DFT results

DFT (r2SCAN) predicts that the (0 1 1) surface plane of orthorhombic Zr₃GaN [Cmcm] has a specific surface energy of 1.93 J/m2.